First-principles data

clean Cu(111) vs. SiOCH modelled as methylated a-SiO2 with 2.8 Si-CH3/nm² and 1.4 OH/nm², initial uptake of tetraisopropoxohafnium with no inhibitor, precursor at 10 Pa by transition-state theory on optB88-vdW//r²SCAN+rVV10 (no better than guessing on published processes) (remark: r2SCAN+rVV10 missed its lab check on sticking probabilities; first steps on ideal surfaces, not a film's selectivity; one patch of a glass that a learned potential made; the slab may have a lower form; this approach missed its lab check on selectivity; uptake on Cu(111) may be too high) => decadic logarithm of the uptake rate ratio r(Cu(111))/r(SiOCH) at 250 °C -0.1, decadic logarithm of the uptake rate ratio r(Cu(111))/r(SiOCH) at 350 °C -0.8